Simulation summary

Formula	Case	Functional	Result
2H-aluminum nitride	lithium-vacancy pair (Li_Al–V_N), charge +2, spin 1/2, about Cs symmetry, nucleus: Al with 4 N at 1.87 to 1.88 Å, 1.88 Å from the atom with the most spin	PBEsol on HSE06 geometries	²⁷Al quadrupolar coupling constant -1.91 MHz; N↑ − N↓ in the atom's Voronoi cell 0.003 electrons
alpha-aluminium oxide	carbon-copper pair (C_O–Cu_i), charge +1, spin 1, about C1 symmetry, nucleus: Al with 5 O at 1.83 to 2.03 Å and 1 C at 2.11 Å, 2.11 Å from the atom with the most spin	hybrid DFT (HSE06)	²⁷Al quadrupolar coupling constant -4.29 MHz; asymmetry parameter of the electric-field-gradient (EFG) tensor 0.07; N↑ − N↓ in the atom's Voronoi cell 0.060 electrons; l = 0 projected spin population in the atom's PAW sphere 0.010 electrons; p contribution to the site's PAW-sphere spin magnetisation 0.020 electrons; d-projected spin magnetization within the atom's PAW sphere 0.012 electrons